| formula | system | theory | remark | ionization potential [eV] |
|---|---|---|---|---|
| NbOBrI | two-dimensional (2D) nanosheet, +1.5% in-plane biaxial strain | rVV10 | - | 5.46 |
| SnAsSe$_{3}$ | two-dimensional (2D) nanosheet, uniaxial ΔL/L$_{0}$ = +2.4% along the in-plane direction orthogonal to a shortest lattice vector | DFT-LDA | - | 5.30 |
| MgSnO$_{2}$ | two-dimensional (2D) nanosheet | HSE06@PBE | doubtful | 4.49 |
| In$_{2}$SeS | two-dimensional (2D) nanosheet | revTPSS | doubtful | 6.39 |